First-principles data

zincblende Si0.5Ge0.5 (F-43m), Ni interstitial, an ordered alloy, charge 0, atom: Ge with 4 Si at 2.39 to 2.46 Å and 1 Ni at 2.44 Å, 2.4 Å from the defect | PBEsol ΔSCF on r2SCAN geometries (remark: such values missed their lab check; one k-point can split like atoms by about 0.3 eV) | Ge 2p core-level shift (CLS) referenced to the ideal bulk crystal -0.03 eV
hexagonal gallium nitride, pair made of Ga-site Ge and a missing Ga atom, charge -2, atom: Ge with 4 N at 1.79 to 1.91 Å, part of the defect | PBEsol ΔSCF on r2SCAN geometries (remark: such values missed their lab check) | Ge 2p core-level shift with respect to Ge_Ga in the +1 charge state -1.42 eV